Computed values

CsBiRe2O8 (P-3m1), +3% biaxial strain in the (0001) plane; PET-OMAD-S (machine-learned potential); strain energy: 3.820 meV per atom; average in-plane stress (tensile positive): 0.953 GPa